| compound | system | method | remark | bare-surface work function Φ0 [eV] |
|---|---|---|---|---|
| clean Pt(111) single-crystal surface | ordered monolayer of the alcohol C4H10O (R-OH → RO* + ½ H2, R = butyl), 3.75 molecules/nm², 1 per cell | optB88-vdW on rev-vdW-DF2 geometries | not checked against measurements; noisy by about 0.05 eV | 6.00 |
| clean Nb(110) single-crystal surface | ordered monolayer of the carboxylic acid C7H6O2 (R-COOH → RCOO* + ½ H2, R = phenyl), 5.21 molecules/nm², 2 per cell | r2SCAN+rVV10 on rev-vdW-DF2 geometries | not checked against measurements | 4.68 |
| clean Al(111) single-crystal surface | ordered monolayer of the amine C8H19N (R-NH2 → RNH2*, R = octyl), 3.63 molecules/nm², 1 per cell | r2SCAN+rVV10 on rev-vdW-DF2 geometries | not checked against measurements | 4.17 |
| clean Rh(111) single-crystal surface | ordered monolayer of the phosphonic acid C7H9O3P (R-PO(OH)2 → RPO3H* + ½ H2, R = benzyl), 4.02 molecules/nm², 2 per cell | optB88-vdW on rev-vdW-DF2 geometries | not checked against measurements; noisy by about 0.05 eV | 5.46 |
| clean Ag(111) single-crystal surface | ordered monolayer of the alkyne C14H26 (R-C≡CH → RCC* + ½ H2, R = dodecyl), 4.63 molecules/nm², 1 per cell | optB88-vdW on rev-vdW-DF2 geometries | not checked against measurements; noisy by about 0.05 eV | 4.80 |
| clean (100) facet of ZrN | ordered monolayer of the thiol C6H6S (R-SH → RS* + ½ H2, R = phenyl), 4.77 molecules/nm², 2 per cell | optB88-vdW on rev-vdW-DF2 geometries | not checked against measurements; noisy by about 0.05 eV | 2.72 |
| clean (001) surface of tetragonal, β-Mo2N-structured W2N | ordered monolayer of the phosphonic acid C6H7O3P (R-PO(OH)2 → RPO3H* + ½ H2, R = phenyl), 3.64 molecules/nm², 2 per cell | BEEF-vdW on rev-vdW-DF2 geometries | not checked against measurements | 4.18 |
| clean Ir(111) single-crystal surface | ordered monolayer of the phosphonic acid C11H25O3P (R-PO(OH)2 → RPO3H* + ½ H2, R = undecyl), 3.93 molecules/nm², 1 per cell | optB88-vdW on rev-vdW-DF2 geometries | not checked against measurements; noisy by about 0.05 eV | 5.77 |
| clean Ta-terminated θ-TaN(0001) | ordered monolayer of the phosphonic acid C6H7O3P (R-PO(OH)2 → RPO3H* + ½ H2, R = phenyl), 3.36 molecules/nm², 1 per cell | rev-vdW-DF2 | not checked against measurements | 5.27 |
| clean (100) facet of TiN | ordered monolayer of the thiol C7H8S (R-SH → RS* + ½ H2, R = benzyl), 4.48 molecules/nm², 2 per cell | optB88-vdW on rev-vdW-DF2 geometries | not checked against measurements; noisy by about 0.05 eV | 3.19 |
| uncovered β-Mo2N (001) surface | ordered monolayer of the thiol C12H26S (R-SH → RS* + ½ H2, R = dodecyl), 5.54 molecules/nm², 1 per cell | BEEF-vdW on rev-vdW-DF2 geometries | not checked against measurements; r2SCAN+rVV10's magnetism here may be an artefact | 4.06 |
| bare Cu(110) | ordered monolayer of the thiol C12H26S (R-SH → RS* + ½ H2, R = dodecyl), 4.46 molecules per nm², 2 per cell | optB88-vdW on rev-vdW-DF2 geometries | not checked against measurements; noisy by about 0.05 eV | 4.75 |
| clean (110) facet of RuO2 | ordered monolayer of the sulfonic acid C12H26O3S (R-SO3H → RSO3* + H*, R = dodecyl, H* on a surface anion), 2.55 molecules/nm², 1 per cell | r2SCAN+rVV10 on rev-vdW-DF2 geometries | not checked against measurements; r2SCAN+rVV10's magnetism here may be an artefact | 5.60 |
| clean (110) facet of RuAl | ordered monolayer of the thiol C7H8S (R-SH → RS* + ½ H2, R = benzyl), 3.19 molecules/nm², 2 per cell | rev-vdW-DF2 | not checked against measurements; r2SCAN+rVV10's magnetism here may be an artefact | 4.95 |
| clean (110) facet of NiAl | ordered monolayer of the carboxylic acid C13H10O2 (R-COOH → RCOO* + ½ H2, R = biphenyl-4-yl), 3.46 molecules/nm², 2 per cell | optB88-vdW on rev-vdW-DF2 geometries | not checked against measurements; noisy by about 0.05 eV | 4.88 |
| clean Mo(110) single-crystal surface | ordered monolayer of the alcohol C4H10O (R-OH → RO* + ½ H2, R = butyl), 4.09 molecules/nm², 2 per cell | optB88-vdW on rev-vdW-DF2 geometries | not checked against measurements; noisy by about 0.05 eV | 4.85 |
| bare Ni(111) | ordered monolayer of the alkyne C12H5F17 (R-C≡CH → RCC* + ½ H2, R = 1H,1H,2H,2H-perfluorodecyl), 3.21 molecules per nm², 1 per cell | optB88-vdW on rev-vdW-DF2 geometries | not checked against measurements; noisy by about 0.05 eV | 5.38 |
| clean Re(0001) single-crystal surface | ordered monolayer of the thiol C8H18S (R-SH → RS* + ½ H2, R = octyl), 4.36 molecules/nm², 2 per cell | optB88-vdW on rev-vdW-DF2 geometries | not checked against measurements; noisy by about 0.05 eV | 5.26 |
| clean Ta(110) single-crystal surface | ordered monolayer of the amine C10H6F17N (R-NH2 → RNH2*, R = 1H,1H,2H,2H-perfluorodecyl), 3.26 molecules/nm², 1 per cell | optB88-vdW on rev-vdW-DF2 geometries | not checked against measurements; noisy by about 0.05 eV | 4.97 |
| clean Ti(0001) single-crystal surface | ordered monolayer of the carboxylic acid C9H18O2 (R-COOH → RCOO* + ½ H2, R = octyl), 5.39 molecules/nm², 2 per cell | BEEF-vdW on rev-vdW-DF2 geometries | not checked against measurements; r2SCAN+rVV10's magnetism here may be an artefact | 4.53 |
| clean Au(111) single-crystal surface | ordered monolayer of the phosphonic acid C12H11O3P (R-PO(OH)2 → RPO3H* + ½ H2, R = biphenyl-4-yl), 4.58 molecules/nm², 2 per cell | optB88-vdW on rev-vdW-DF2 geometries | not checked against measurements; noisy by about 0.05 eV; without the herringbone reconstruction | 5.50 |
| clean Ru(0001) single-crystal surface | ordered monolayer of the alkyne C12H5F17 (R-C≡CH → RCC* + ½ H2, R = 1H,1H,2H,2H-perfluorodecyl), 2.65 molecules/nm², 1 per cell | optB88-vdW on rev-vdW-DF2 geometries | not checked against measurements; noisy by about 0.05 eV | 5.33 |